First-principles data

InI (Cmcm, orthorhombic), (100)-oriented surface, 9.5 Å slab / DFT (r2SCAN) / E_vac − E_CBM: 3.4 eV
InGaTe2, 2D form / DFT (r2SCAN) (remark: doubtful) / E_vac − E_CBM: 3.8 eV
La3SiI5 (P-1, triclinic), (010)-oriented surface, 8.7 Å slab / DFT (PBEsol) / E_vac − E_CBM: 3.5 eV
MgO (Fm-3m), (110) surface, 13.5 Å film / PBEsol+D3(BJ) / E_vac − E_CBM: 2.6 eV; vs experiment: MgO (Fm-3m): electron affinity 1.2 eV
MoSTe (R3m, rhombohedral), 2D form, 2L / HSEsol (remark: doubtful) / E_vac − E_CBM: 3.3 eV
PbCl2-type BaCl2, (001)-oriented surface, 4.7 Å slab / DFT (PBEsol) / E_vac − E_CBM: 2.1 eV
ZrGeTe4 (Cmc21), (110) surface, 7.7 Å film / DFT (PBE) / E_vac − E_CBM: 4.3 eV
2H-AlP, (10-10)-oriented surface, 16.7 Å slab / PBE+D3(BJ) / E_vac − E_CBM: 3.9 eV
ZnGeCl6, 2D form / HSE06@PBE / E_vac − E_CBM: 4.9 eV
Al6As4SbP (Cm, monoclinic), (010)-oriented surface, 12.3 Å slab / DFT (PBE) / E_vac − E_CBM: 4.3 eV
corundum-type In2O3 (R-3c, rhombohedral), (0001)-oriented surface, 9.8 Å slab / RPBE / E_vac − E_CBM: 4.9 eV; vs experiment: In2O3 (Ia-3): electron affinity 4.5 eV
In2GaAsSb2 (Imm2, orthorhombic), (100)-oriented surface, 8.9 Å slab / HSE06+D3(BJ) / E_vac − E_CBM: 3.6 eV
CuTe2Br (P21/c), (010) surface, 4.8 Å film / BLYP+D3(BJ) / E_vac − E_CBM: 5.0 eV
SiSn (Imm2), (100) surface, 8.4 Å film, hydrogen-capped / revPBE+D3(BJ) / E_vac − E_CBM: 3.2 eV
BeZn2S3 (P3m1, trigonal), (11-20)-oriented surface, 7.3 Å slab / DFT (PBEsol) / E_vac − E_CBM: 3.2 eV
beta-Si3N4, (0001)-oriented surface, 5.9 Å slab / DFT (r2SCAN) / E_vac − E_CBM: 3.7 eV; vs experiment: Si3N4 (amorphous): electron affinity 2 eV
ε-FeSi (P213), (001) surface, 4.4 Å film / DFT (PBE) (remark: doubtful) / E_vac − E_CBM: 4.6 eV
antifluorite Li2O, (311)-oriented surface, 12.6 Å slab / DFT (PBE) / E_vac − E_CBM: 1.5 eV
Mg2ZnO3 (Immm, orthorhombic), (001)-oriented surface, 18.1 Å slab / PBE+D3(BJ) / E_vac − E_CBM: 2.9 eV
B3P2Sb (P3m1, trigonal), (11-20)-oriented surface, 6.8 Å slab / DFT (LDA) / E_vac − E_CBM: 4.9 eV
wurtzite MgTe (P63mc), (11-20) surface, 9.1 Å film / DFT (PBEsol) / E_vac − E_CBM: 3.3 eV
rutile GeO2 (P42/mnm, tetragonal), (110)-oriented surface, 9.4 Å slab / DFT (r2SCAN) / E_vac − E_CBM: 5.9 eV
BN (F-43m), (110) surface, 3.8 Å film / HSE06@PBE / E_vac − E_CBM: 5.2 eV; vs experiment: BN (cubic, F-43m): electron affinity -0.3 eV
α-Sn (Fd-3m, cubic), (311)-oriented surface, 11.8 Å thick hydrogen-passivated film / PW91 / E_vac − E_CBM: 4.5 eV